Computed values

crystal	symmetry	case	theory	remark	result
BaMn(PO4)F2	P21/c	at 300 K	r²SCAN+U	-	median v_g of heat-carrying phonons along the direction of lowest κ 1.9 km s⁻¹; median relaxation time τ of the heat carriers in the most thermally resistive direction 4.7 ps
IrBiP	P2₁/c, no. 14	300 K	r²SCAN	-	heat-carrier mean free path (median) 130 nm; thermal-conductivity-weighted median phonon group velocity 2.3 km s⁻¹; median lifetime of heat-carrying phonons 59 ps
CdAl₄As₄Se	R3m, no. 160	-	r²SCAN	-	static dielectric constant ε_0 10.3
Bi₁₄O₁₆(SeO₄)₅	C2, no. 5	free holes	HSE	The holes are so heavy that they may hop rather than move in bands, which the calculation assumes	Seebeck coefficient α for a doping density of 1e+18/cm³ at 300 K 716 μV K⁻¹; Seebeck coefficient α for a doping density of 1e+19/cm³ at 300 K 518 μV K⁻¹; Seebeck coefficient α for a doping density of 1e+20/cm³ at 300 K 320 μV K⁻¹; Seebeck coefficient α for a doping density of 1e+21/cm³ at 300 K 120 μV K⁻¹
PrRu₂Ge₂	I4/mmm, no. 139	-	r²SCAN	-	ω_p 4.4 eV; root-mean-square Fermi velocity 0.59 ×10⁶ m/s; logarithmic moment ω_ln of the Eliashberg function 16 meV; Allen–Dynes root-mean-square phonon frequency ω_2 19 meV; λ⟨(ħω)²⟩ 97 meV²; energy below which phonons contribute 50% of the EPC constant λ 14 meV
SrYCuTe₂Se	Cmcm, no. 63	-	r²SCAN+rVV10	-	specific heat at constant volume at 298 K 0.253 J/(g K)
ordered CdTe₀.₅Se₀.₅	P-4m2, no. 115	300 K	r²SCAN+rVV10	-	phononic part of the thermal conductivity for heat flow along the crystallographic a axis 3.6 W/m-K; LTC along the b-axis 3.6 W/m-K; lattice thermal conductivity along [001] 3.4 W/m-K
Ta₉O₂₁(PO₄)	I-4, no. 82	-	r²SCAN	signs depend on the cell's orientation	NLO coefficient d31 -0.45 pm/V; NLO coefficient d14 0.29 pm/V
ordered MgTe₀.₅S₀.₅	P3m1, no. 156	-	r²SCAN and r²SCAN+rVV10	-	static dielectric constant ε_0 7.2
PbSe	P6₃mc, no. 186	conduction-band electrons	r²SCAN with spin–orbit coupling	The undoped crystal's own electrons and holes change the coefficient by 10 μV/K or more up to 10¹⁹ per cm³ at 300 K, up to 10¹⁹ at 600 K and up to 10²⁰ at 900 K, and the second set's often at heavier doping and lower temperature too. Those values hang on the gap, and on giving electrons and holes the same relaxation time. r2SCAN usually makes a gap too narrow. HSE06 gives these bands a gap of 0.11 eV	Seebeck coefficient α for a doping density of 1e+18/cm³ at 300 K -40 μV K⁻¹; Seebeck coefficient α for a doping density of 1e+19/cm³ at 300 K -218 μV K⁻¹; Seebeck coefficient α for a doping density of 1e+20/cm³ at 300 K -100 μV K⁻¹; Seebeck coefficient α for a doping density of 1e+21/cm³ at 300 K -27 μV K⁻¹
Sm₃CuSiS₇	P6₃, no. 173	600 K	r²SCAN	-	third-order force as a percentage of the second-order force for classical thermal displacements 24; four-phonon share of heat-carrying phonon scattering in per cent 9; percentage of lattice thermal conductivity from wave-like tunnelling 17
SnSi2O6	C2/c	-	r²SCAN	-	lattice vibrational free energy at 50 K 94 meV/atom; lattice vibrational free energy at 100 K 93 meV/atom; lattice vibrational free energy at 200 K 87 meV/atom; lattice vibrational free energy at 298 K 75 meV/atom; lattice vibrational free energy at 600 K 7 meV/atom; lattice vibrational free energy at 1000 K -134 meV/atom
ordered CdGe₀.₅Si₀.₅As₂	I-4, no. 82	-	r²SCAN+rVV10 and r²SCAN	-	mean ε_∞ 12.63
Li(O₂)₄	R-3m, no. 166	-	r²SCAN	-	mean on-site interatomic force constant (IFC) for Li 35 N/m; mean on-site interatomic force constant (IFC) for O 337 N/m
AuCrSnSe₃	Cmcm, no. 63	300 K	r²SCAN	-	median v_g of heat-carrying phonons along the κ_max direction 1.5 km s⁻¹; median relaxation time τ of the heat carriers in the direction of maximum thermal conductivity 20 ps
alpha-Sr₃(PO₄)₂	R-3m, no. 166	free holes	HSE06 with spin–orbit coupling	-	Seebeck coefficient α for a doping density of 1e+18/cm³ at 600 K 784 μV K⁻¹; Seebeck coefficient α for a doping density of 1e+19/cm³ at 600 K 586 μV K⁻¹; Seebeck coefficient α for a doping density of 1e+20/cm³ at 600 K 388 μV K⁻¹; Seebeck coefficient α for a doping density of 1e+21/cm³ at 600 K 198 μV K⁻¹
AgZnPS₄	Pna2₁, no. 33	free holes	HSE06 with spin–orbit coupling	-	maximum S²σ/τ at 300 K for abs(S) ≥ 100 μV/K 8.0 ×10¹⁰ W/(m K² s)
CsNdS₂	P6₃/mmc, no. 194	600 K	r²SCAN+rVV10	-	lattice thermal conductivity κ_L 1.6 W/m-K; κ_lat without phonon-isotope scattering 1.6 W/m-K; κ_L at 100 nm grain size 1.3 W/m-K; lattice thermal diffusivity 1.2 mm²/s; isochoric heat capacity per unit volume 1.33 MJ/(m³ K); heat-capacity-weighted anharmonic phonon linewidth as a percentage of frequency 4.0
ordered In₀.₂₅Al₀.₇₅Te	P6₃mc, no. 186	free holes	r²SCAN with spin–orbit coupling	The undoped crystal's own electrons and holes change the coefficient by 10 μV/K or more up to 10¹⁸ per cm³ at 900 K, and the second set's often at heavier doping and lower temperature too. Those values hang on the gap, and on giving electrons and holes the same relaxation time. r2SCAN usually makes a gap too narrow. HSE06 gives these bands a gap of 1.27 eV	Seebeck coefficient α for a doping density of 1e+18/cm³ at 900 K 491 μV K⁻¹; Seebeck coefficient α for a doping density of 1e+19/cm³ at 900 K 345 μV K⁻¹; Seebeck coefficient α for a doping density of 1e+20/cm³ at 900 K 163 μV K⁻¹; Seebeck coefficient α for a doping density of 1e+21/cm³ at 900 K 46 μV K⁻¹
BaBiRuO6	P312	at 300 K	r²SCAN	-	phononic part of the thermal conductivity for heat flow along the crystallographic a axis 4.2 W/m-K; LTC along the b-axis 4.2 W/m-K; lattice thermal conductivity along [001] 2.8 W/m-K
PdO₂	P6₃mc, no. 186	300 K	r²SCAN+rVV10	-	third-order force as a percentage of the second-order force for classical thermal displacements 12; four-phonon share of heat-carrying phonon scattering in per cent 7; percentage of lattice thermal conductivity from wave-like tunnelling 0.00
Ba₂GeTe₅	Cm, no. 8	300 K	r²SCAN+rVV10	-	a-axis lattice thermal conductivity of a single 100 nm grain 0.31 W/m-K; b-axis lattice thermal conductivity of a single 100 nm grain 0.47 W/m-K; lattice thermal conductivity along the c axis within a single 100 nm grain 0.30 W/m-K
SrNbVO₆	P3, no. 143	free holes	r²SCAN with spin–orbit coupling	-	Seebeck coefficient α for a doping density of 1e+18/cm³ at 900 K 904 μV K⁻¹; Seebeck coefficient α for a doping density of 1e+19/cm³ at 900 K 706 μV K⁻¹; Seebeck coefficient α for a doping density of 1e+20/cm³ at 900 K 507 μV K⁻¹; Seebeck coefficient α for a doping density of 1e+21/cm³ at 900 K 309 μV K⁻¹
Al₂Te₅	C2/m, no. 12	free holes	r²SCAN with spin–orbit coupling	The undoped crystal's own electrons and holes change the coefficient by 10 μV/K or more up to 10¹⁸ per cm³ at 900 K, and the second set's often at heavier doping and lower temperature too. Those values hang on the gap, and on giving electrons and holes the same relaxation time. r2SCAN usually makes a gap too narrow. HSE06 gives these bands a gap of 1.38 eV	Seebeck coefficient α for a doping density of 1e+18/cm³ at 600 K 651 μV K⁻¹; Seebeck coefficient α for a doping density of 1e+19/cm³ at 600 K 453 μV K⁻¹; Seebeck coefficient α for a doping density of 1e+20/cm³ at 600 K 260 μV K⁻¹; Seebeck coefficient α for a doping density of 1e+21/cm³ at 600 K 95 μV K⁻¹